Crystal, Symmetry, Case, Theory, Remark, Result, observed
HfSTe, P3m1, "two-dimensional crystal, N = 3 layers", PBE+D3(BJ), -, nearest-neighbor distance averaged over all atoms 2.651 Å; z_max − z_min of the atomic positions 15.61 Å; average layer spacing d_avg 6.089 Å, -
ordered Cd₀.₅Zn₀.₅S, R3m, "neutral Cd vacancy defect (VCd), 28-atom simulation cell", GGA-PBEsol, "doubtful: the moment doesn't fit the electron count, so bands are partly filled on this k-mesh", net spin magnetization integrated over the cell 0.586 μ_B; maximum site-projected spin moment 0.070 μ_B, -
TiCrN2, P4/mmm, "neutral N vacancy (next to 2 Cr and 4 Ti), 32-atom cell", rSCAN, -, density of electronic states g(E) within roughly 0.4 eV on either side of the Fermi level 0.302 states/eV per atom; degree of spin polarisation around EF -13.47 %; net spin magnetization integrated over the cell 21.23 μ_B; maximum site-projected spin moment 2.840 μ_B, -
Zr₂WTiSe₈, C2/m, "two-dimensional crystal, 1L", rev-vdW-DF2, -, electron work function 5.23 eV, -
ordered HgSe₀.₅Te₀.₅(110) slab, Pmc2₁, film thickness 7.7 Å, GGA-PBEsol, -, nearest-neighbor distance averaged over all atoms 2.640 Å; film thickness (nucleus to nucleus) 5.783 Å; smallest interatomic separation 2.539 Å, -
HfSiO4, Cmmm, "(010) surface, 16.3 Å film", GGA-PBEsol, -, calculated VBM–CBM gap 1.35 eV, bulk HfSiO4 (amorphous): band gap = 6.0 eV
ScInGaN3, P3m1, "neutral Ga interstitial, 24-atom cell, from the pure elements", PW91, doubtful: it includes the strain energy of another functional's geometry, formation enthalpy 5.09 eV, -
β-silicon nitride(0001) slab, -, film thickness 4.4 Å, HSE06@PBE, -, E_vac − E_CBM 4.15 eV, Si3N4 (amorphous): electron affinity = 2.1 eV